First-principles data

vanadium mononitride (VN) in #187, sodium substitutional on vanadium by r2SCAN meta-GGA (remark: a structure wasn't relaxed in its final electronic state) → QTAIM atomic charge q(Na) 0.79 e, Na site moment, m(Na) 0.02 Bohr magnetons, relaxation volume ΔV_rel 4.4 Å^3, nearest Na–N separation 2.18 angstrom, nearest Na–V separation 2.60 angstrom
an extra Na atom in amorphous Zr41Si11N48, relaxed from the largest voids, mean over sites by r2SCAN meta-GGA (remark: a learned potential made the glass) → Bader charge of Na at the transition state of the easiest hop 0.80 e, volume assigned to sodium by Bader partitioning at the transition state of the lowest-activation-energy hop 8.0 Å^3, Na magnetic moment at the saddle point of the easiest hop 0 Bohr magnetons, first-neighbor distance of Na at the saddle of the hop with the lowest activation energy 2.21 angstrom